Calculated properties

Crystal  Space group  Case  Theory  Remark  Formation energy from the elements [eV per atom]
Li2TeF6  P-31m, No. 162  ordered, space group P-31m, 33% unlike pairs  r²SCAN  -  -2.17
Cs2WCl4I2  I4/mmm, No. 139  -  GGA-PBEsol  -  -1.24
SrCoCuGe2  I-4m2, No. 119  -  r²SCAN  -  -0.36
La6IrO12  R-3  -  SevenNet-l3i5 (machine-learned potential)  -  -2.91
MnPtNi2  P4/mmm  -  RPA@PBEsol  doubtful: it includes the strain energy of another functional's geometry  -0.27
Ti2Ta3Nb3  Immm, No. 71  -  GGA-PBEsol  -  0.02
Ca2SnN2  C2/m, No. 12  -  MS0  doubtful: it includes the strain energy of another functional's geometry  -0.56
NiIrPt4Al8  P2/m, No. 10  -  LDA  doubtful: it includes the strain energy of another functional's geometry  -0.97